r2SCAN with HSE06 band edges predicts that a Li dopant on a Zn site (LiZn) in As4 Ca3 Cu2 Zn2 [P-3m1, trigonal] (remark: Its formation energy is below zero at every Fermi level, so either the crystal takes up this defect in bulk, or a competing phase that would limit it isn't listed) has a (0/−) acceptor level above the valence band of 0.01 eV and a (0/−) acceptor level below the conduction band of 0.66 eV.